First-principles data

According to TM, ZrTaReMoS8 (No. 25) (remark: doubtful: it includes the strain energy of another functional's geometry) has a formation energy of -1.05 eV/atom.
At the DFT (LDA) level, BaPb2Nb2O8 (No. 160) (remark: doubtful: it includes the strain energy of another functional's geometry) shows a formation energy of -2.47 eV/atom.
According to OFR2, niobium ditelluride (NbTe2) (No. 205) (remark: doubtful: it includes the strain energy of another functional's geometry) has a formation energy of -0.12 eV/atom.
At the DFT-PBEsol level, In5MnPt6 (No. 71) shows a formation energy of -0.37 eV/atom.
At the SCAN level, CaCd5As4 (No. 164) (remark: doubtful: it includes the strain energy of another functional's geometry) shows a formation energy of -0.37 eV/atom.
According to DFT-PBEsol, Mg4RuCu3 (No. 123) has a formation energy of 0.00 eV/atom.
At the PET-MAD-S 1.6 (machine-learned potential) level, Fr3RbAg4 (No. 47) shows a formation energy of 0.18 eV/atom.
According to PBEsol+D3(BJ), C6H4BCl3N2Te (No. 12) (remark: doubtful: it includes the strain energy of another functional's geometry) has a formation energy of -0.23 eV/atom.
According to rev-vdW-DF2, Nb4SiC5 (No. 160) has a formation energy of 0.36 eV/atom.
According to DFT-PBEsol, VZnCd2Pb3 (No. 12) (remark: not the ground state) has a formation energy of 0.37 eV/atom.
According to TPSS, SnSi7C2Ge6 (R3m) (remark: doubtful: it includes the strain energy of another functional's geometry) has a formation energy of 0.25 eV/atom.
At the DFT (r2SCAN) level, titanium(II) sulfide (TiS) (No. 194) shows a formation energy of -1.61 eV/atom. Experimentally, it has a formation enthalpy of -269 kJ/mol (hexagonal, 298 K).
According to DFT (r2SCAN), V2InGe (No. 123) has a formation energy of 0.06 eV/atom.
At the DFT (r2SCAN) level, Sn3Si4C3 (No. 160) shows a formation energy of 0.60 eV/atom.
At the PET-OMat-S+D3(BJ) (machine-learned potential) level, Cd5SnS5Se (No. 8) shows a formation energy of -0.59 eV/atom.
According to GAM, Mn3Fe4 (No. 139) (remark: doubtful: it includes the strain energy of another functional's geometry) has a formation energy of 0.37 eV/atom.
At the BEEF-vdW level, ScNbRuIn (P4mm) shows a formation energy of -0.30 eV/atom.
At the DFT (r2SCAN) level, Ti4CoAl3 (Cm) shows a formation energy of -0.24 eV/atom.
At the DFT (r2SCAN) level, CoGe (P63/mmc) (started as P63/mmc) shows a formation energy of -0.01 eV/atom.
According to DFT (r2SCAN), RbK3Ga4H4 (No. 6) has a formation energy of -0.24 eV/atom.
At the SevenNet-0 (machine-learned potential) level, Cs2BaCd2S4 (C2/m) shows a formation energy of -1.18 eV/atom.
At the DFT (r2SCAN) level, Pd2CoSn (No. 216) shows a formation energy of -0.21 eV/atom.
At the rVV10 level, TiBr2Cl (No. 40) shows a formation energy of -1.61 eV/atom.
According to DFT (r2SCAN), MgGeZn2O4 (No. 121) has a formation energy of -1.67 eV/atom.